RbO4Br in #62, neutral V_Br, 48-atom host supercell, chemical potentials taken from the elemental phases by vdW-DF-C09 (remark: doubtful: it includes the strain energy of another functional's geometry) → ΔEf -0.47 eV
rubidium, (001)-oriented slab, ca. 11 Å thick, outermost rubidium exchanged for cesium by LDA (remark: doubtful) → mean density of states in a window of roughly ±0.2 eV centred on EF 1.270 states/eV per atom
YAl, (001)-oriented slab, ca. 11 Å thick, outermost aluminum exchanged for indium by LDA → mean density of states in a window of roughly ±0.2 eV centred on EF 0.881 states/eV per atom
anti-ReO3 copper nitride, Ag_Cu, 1-in-24 replacement by vdW-DF-C09 (remark: doubtful: it includes the strain energy of another functional's geometry) → substitution energy 0.77 eV